Crystal & Symmetry & Theory & Remark & Result \\
\hline
Y$_{6}$AsO$_{12}$ & R$\bar{3}$, no. 148 & r²SCAN & - & average vibrational frequency of the yttrium atoms 173 1/cm; average vibrational frequency of the arsenic atoms 276 1/cm; average vibrational frequency of the oxygen atoms 404 1/cm \\
BiSc$_{6}$O$_{12}$ & R$\bar{3}$, no. 148 & r²SCAN & - & average vibrational frequency of the bismuth atoms 151 1/cm; average vibrational frequency of the scandium atoms 239 1/cm; average vibrational frequency of the oxygen atoms 402 1/cm \\
BaFeTeO$_{6}$ & P312, no. 149 & r2SCAN+U & Force constants that were fitted to randomly displaced supercells do give a clearly imaginary mode, which these waves may have missed & average vibrational frequency of the barium atoms 91 1/cm; average vibrational frequency of the iron atoms 295 1/cm; average vibrational frequency of the tellurium atoms 238 1/cm; average vibrational frequency of the oxygen atoms 432 1/cm \\
Cu$_{2}$MnAlTe$_{4}$ & I$\bar{4}$2m, no. 121 & r2SCAN+rVV10 & - & average vibrational frequency of the copper atoms 132 1/cm; average vibrational frequency of the manganese atoms 166 1/cm; average vibrational frequency of the aluminum atoms 271 1/cm; average vibrational frequency of the tellurium atoms 110 1/cm \\
Sr$_{3}$SbN & P6$_{3}$/mmc, no. 194 & r2SCAN+rVV10 & - & average vibrational frequency of the strontium atoms 121 1/cm; average vibrational frequency of the antimony atoms 79 1/cm; average vibrational frequency of the nitrogen atoms 385 1/cm \\
MnAl2Se2S2 & C2 & r²SCAN & - & average vibrational frequency of the manganese atoms 159 1/cm; average vibrational frequency of the aluminum atoms 321 1/cm; average vibrational frequency of the selenium atoms 148 1/cm; average vibrational frequency of the sulfur atoms 252 1/cm \\
Ba$_{6}$CeO$_{8}$ & Fm$\bar{3}$m, no. 225 & r²SCAN & - & average vibrational frequency of the barium atoms 94 1/cm; average vibrational frequency of the cerium atoms 169 1/cm; average vibrational frequency of the oxygen atoms 269 1/cm \\
IrIn$_{3}$ & Pnma, no. 62 & r²SCAN & - & average vibrational frequency of the iridium atoms 110 1/cm; average vibrational frequency of the indium atoms 112 1/cm \\
SrNiGe2 & Cmcm & r²SCAN & - & average vibrational frequency of the strontium atoms 127 1/cm; average vibrational frequency of the nickel atoms 168 1/cm; average vibrational frequency of the germanium atoms 146 1/cm \\
Ba$_{3}$Fe$_{2}$WO$_{9}$ & P6$_{3}$mc, no. 186 & r2SCAN+U & - & average vibrational frequency of the barium atoms 103 1/cm; average vibrational frequency of the iron atoms 248 1/cm; average vibrational frequency of the tungsten atoms 188 1/cm; average vibrational frequency of the oxygen atoms 394 1/cm \\
Sr$_{2}$SnS$_{3}$F$_{2}$ & Pnma, no. 62 & r²SCAN & - & average vibrational frequency of the strontium atoms 123 1/cm; average vibrational frequency of the tin atoms 147 1/cm; average vibrational frequency of the sulfur atoms 226 1/cm; average vibrational frequency of the fluorine atoms 239 1/cm \\
BiIn2RuO8 & Cmmm & r²SCAN & - & average vibrational frequency of the bismuth atoms 141 1/cm; average vibrational frequency of the indium atoms 169 1/cm; average vibrational frequency of the ruthenium atoms 273 1/cm; average vibrational frequency of the oxygen atoms 420 1/cm \\
BaCuS$_{3}$ & P2$_{1}$, no. 4 & r2SCAN+rVV10 & - & average vibrational frequency of the barium atoms 82 1/cm; average vibrational frequency of the copper atoms 145 1/cm; average vibrational frequency of the sulfur atoms 225 1/cm \\
KAuF4 & I4/mcm & r²SCAN & - & average vibrational frequency of the potassium atoms 136 1/cm; average vibrational frequency of the gold atoms 140 1/cm; average vibrational frequency of the fluorine atoms 298 1/cm \\
AgPdF$_{6}$ & P$\bar{1}$, no. 2 & r²SCAN & - & average vibrational frequency of the silver atoms 143 1/cm; average vibrational frequency of the palladium atoms 270 1/cm; average vibrational frequency of the fluorine atoms 307 1/cm \\
Sr$_{4}$SeS$_{3}$ & P4/mmm, no. 123 & r2SCAN+rVV10 & - & average vibrational frequency of the strontium atoms 121 1/cm; average vibrational frequency of the selenium atoms 134 1/cm; average vibrational frequency of the sulfur atoms 197 1/cm \\
FeSc2VO6 & P1 & r2SCAN+U & - & average vibrational frequency of the iron atoms 201 1/cm; average vibrational frequency of the scandium atoms 273 1/cm; average vibrational frequency of the vanadium atoms 311 1/cm; average vibrational frequency of the oxygen atoms 428 1/cm \\
BaSrZnS3 & Pnma & r2SCAN+rVV10 & - & average vibrational frequency of the barium atoms 91 1/cm; average vibrational frequency of the strontium atoms 116 1/cm; average vibrational frequency of the zinc atoms 149 1/cm; average vibrational frequency of the sulfur atoms 218 1/cm \\
calcium amide (Ca(NH$_{2}$)$_{2}$) & P2$_{1}$/c, no. 14 & r²SCAN & - & average vibrational frequency of the calcium atoms 202 1/cm; average vibrational frequency of the nitrogen atoms 427 1/cm; average vibrational frequency of the hydrogen atoms 1551 1/cm \\
Sr$_{3}$Si$_{2}$P$_{4}$ & C2/c, no. 15 & r2SCAN+rVV10 & - & average vibrational frequency of the strontium atoms 113 1/cm; average vibrational frequency of the silicon atoms 335 1/cm; average vibrational frequency of the phosphorus atoms 252 1/cm \\
CsSc(SeO$_{3}$)$_{2}$ & Pnma, no. 62 & r²SCAN & - & average vibrational frequency of the cesium atoms 58 1/cm; average vibrational frequency of the scandium atoms 272 1/cm; average vibrational frequency of the selenium atoms 255 1/cm; average vibrational frequency of the oxygen atoms 411 1/cm \\
Cs2CuMnCl6 & P4/nmm & r2SCAN+U+rVV10 & - & average vibrational frequency of the cesium atoms 65 1/cm; average vibrational frequency of the copper atoms 137 1/cm; average vibrational frequency of the manganese atoms 151 1/cm; average vibrational frequency of the chlorine atoms 152 1/cm \\
NpOCl$_{4}$ & I4/m, no. 87 & r2SCAN+rVV10 & - & average vibrational frequency of the neptunium atoms 144 1/cm; average vibrational frequency of the oxygen atoms 322 1/cm; average vibrational frequency of the chlorine atoms 163 1/cm \\
AgBSe$_{2}$ & P$\bar{1}$, no. 2 & r2SCAN+rVV10 & - & average vibrational frequency of the silver atoms 84 1/cm; average vibrational frequency of the boron atoms 561 1/cm; average vibrational frequency of the selenium atoms 145 1/cm \\